DFT results

HfZr<sub>3</sub>O<sub>8</sub> (Pm) was studied in LDA (remark: doubtful: it includes the strain energy of another functional's geometry), where its energy of mixing from HfO2 and ZrO2 in the Pnma structure equals 0.861 meV/atom.